First-principles data

| Compound | System | Theory | Remark | avg. bond length (stretching bonds) [Å] | Longitudinal Cartesian force constant between the bonded atoms [eV/Å²] |
|---|---|---|---|---|---|
| α-cristobalite SiO2(101) surface with 4.9 single silanol groups per nm² | band of the Si-O stretch of OH bonded to Si (2 modes per cell) at the reacting site before the step Mg-O-H* + Hf(NMe2)4 → Mg-O-Hf(NMe2)3* + HNMe2 (earlier: MgCp2 binds at O-H and loses Cp as CpH, then H2O replaces the grafted group's Cp with OH, releasing CpH), 1.6 nm² cell | r²SCAN+rVV10 | other bonds also changed, which the equation doesn't show | 1.639 | 24.7 |